First-principles data

With PBEsol, we obtain for Ta2Nb2Ru intermetallic (I4/mmm, tetragonal) (remark: without LO-TO splitting) a highest zone-center phonon frequency of 254 cm⁻¹.